Computed values

ordered WTaSe$_{1.5}$Te$_{2.5}$ [#156]
functional: rev-vdW-DF2
theoretical energy band gap: 0.0 eV

HfWTi$_{2}$Si$_{4}$ [#6]
functional: SCAN
theoretical energy band gap: 0.0 eV

ordered TiSnS$_{3.5}$Se$_{0.5}$ [#156], -1.6% axial strain in the [1$\bar{1}$00] direction
functional: DFT (LDA)
theoretical energy band gap: 0.0 eV

TiRu [Pm-3m], on the lattice of TiFe
functional: DFT (PBEsol)
theoretical energy band gap: 0.0 eV
experiment: unstrained TiRu (B2, Pm-3m): band gap = 0 eV (a metal, no gap)

In$_{6}$AlAs$_{4}$Sb$_{3}$ [#44], (001) in-plane biaxial strain of +0.5%
functional: DFT (LDA)
theoretical energy band gap: 0.0 eV

cotunnite-type SrH2 [Pnma]
functional: PBE0@PBE
theoretical energy band gap: 4.8 eV

Ru$_{3}$RhCo$_{2}$Al$_{6}$ [#65], +1.6% biaxial (001) strain at constant perpendicular cell length
functional: BLYP
theoretical energy band gap: 0.0 eV

ordered Ge$_{0.25}$Si$_{0.75}$ [#160], +2.4% biaxial (0001) strain at constant perpendicular cell length
functional: PBE0
theoretical energy band gap: 1.7 eV